Simulation summary

According to LDA, a (110)-oriented surface of tetragonal ordered AgCl$_{0.5}$Br$_{0.5}$ in I-42d, tetragonal (10.6 Å film) (remark: doubtful: it includes the strain energy of another functional's geometry) has a surface energy σ of 0.11 J/m².
At the PBEsol level, a (110)-oriented surface of tetragonal SrMg$_{2}$Y intermetallic in P4/mmm, tetragonal (5.6 Å film) shows a surface energy σ of 0.74 J/m².
According to PET-MAD-S 1.6 (machine-learned potential), a (010)-oriented surface of monoclinic barium scandium copper selenide BaScCuSe$_{3}$ in P2$_{1}$/m, monoclinic (4.0 Å film) has a surface energy σ of 0.49 J/m².
At the MACE-MPA-0 (machine-learned potential) level, the (11-20) surface of Mg6Ir2Ag in P-3m1 (4.5 Å film) shows a surface energy σ of 0.83 J/m².
According to WC, the (110) surface of V3Mo in Fm-3m (4.2 Å film) (remark: doubtful: it includes the strain energy of another functional's geometry) has a surface energy σ of 2.96 J/m².
At the HSE06 level, a (010)-oriented surface of monoclinic calcium tungsten oxide CaWO$_{4}$ in P2/c, monoclinic (5.8 Å film) shows a surface energy σ of 0.26 J/m².
According to HSE06, the (100) surface of VIr8Ni2 in C2/m (19.5 Å film) (remark: doubtful: it includes the strain energy of another functional's geometry) has a surface energy σ of 2.77 J/m².
According to HSE06, a (100)-oriented surface of tetragonal LiNa$_{2}$PSe$_{4}$ in I-4, tetragonal (14.2 Å film) has a surface energy σ of 0.19 J/m².
According to PBEsol, a (100)-oriented surface of tetragonal TaNbPd intermetallic in P4/nmm, tetragonal (4.9 Å film) has a surface energy σ of 2.70 J/m².
According to WC, a (11-20)-oriented surface of rhombohedral ordered Hg$_{0.5}$Mg$_{0.5}$Te in R3m, rhombohedral (4.6 Å film) (remark: doubtful: it includes the strain energy of another functional's geometry) has a surface energy σ of 0.27 J/m².
According to r2SCAN, the (10-10) surface of CaMgIn in P-62m (13.8 Å film) has a surface energy σ of 0.90 J/m².
According to HSE12s, a (0001)-oriented surface of rhombohedral zirconium titanium germanide ZrTi$_{6}$Ge$_{4}$ in R-3m, rhombohedral (7.0 Å film) (remark: doubtful: it includes the strain energy of another functional's geometry) has a surface energy σ of 1.98 J/m².
At the PBEsol level, a (11-20)-oriented surface of rhombohedral aluminum niobium carbide AlNbC$_{2}$ in R-3m, rhombohedral (4.7 Å film) shows a surface energy σ of 3.06 J/m².
At the HSE06 level, a (100)-oriented surface of tetragonal BaSe$_{2}$S in P-42$_{1}$m, tetragonal (7.1 Å film) shows a surface energy σ of 0.29 J/m².
According to rev-vdW-DF2, the (100) surface of La2Cu2O5 in Pbam (10.8 Å film) (remark: doubtful: it includes the strain energy of another functional's geometry) has a surface energy σ of 1.66 J/m².
According to PET-OMAD-S (machine-learned potential), a (010)-oriented surface of orthorhombic BaAg intermetallic in Pnma, orthorhombic (4.9 Å film) has a surface energy σ of 0.41 J/m².
According to HSE06, a (10-10)-oriented surface of trigonal Zr$_{6}$CN$_{2}$ in P-31m, trigonal (19.6 Å film) (remark: doubtful: it includes the strain energy of another functional's geometry) has a surface energy σ of 1.99 J/m².
At the MACE-MPA-0 (machine-learned potential) level, a (110)-oriented surface of tetragonal Zr$_{8}$Sn intermetallic in I4/mmm, tetragonal (6.8 Å film) shows a surface energy σ of 1.47 J/m².
At the r2SCAN level, a (010)-oriented surface of monoclinic Nb$_{3}$CN$_{2}$ in P2$_{1}$, monoclinic (15.6 Å film) shows a surface energy σ of 2.43 J/m².
At the PBEsol level, the (001) surface of VMo2 in I4/mmm (4.6 Å film) shows a surface energy σ of 3.80 J/m².
According to PET-OMAD-S (machine-learned potential), a (010)-oriented surface of monoclinic Rb$_{2}$HOBr in P2$_{1}$/m, monoclinic (11.0 Å film) has a surface energy σ of 0.22 J/m².
At the MACE-MPA-0 (machine-learned potential) level, a (010)-oriented surface of orthorhombic V$_{5}$Ni intermetallic in Cmmm, orthorhombic (12.0 Å film) shows a surface energy σ of 2.79 J/m².
At the HSE06 level, a (100)-oriented surface of orthorhombic titanium carbide Ti$_{2}$C in Pnma, orthorhombic (5.0 Å film) (remark: doubtful: it includes the strain energy of another functional's geometry) shows a surface energy σ of 2.75 J/m².
According to PBEsol, a (100)-oriented surface of orthorhombic tungsten molybdenum germanide WMo$_{2}$Ge$_{6}$ in Fmmm, orthorhombic (7.0 Å film) has a surface energy σ of 1.93 J/m².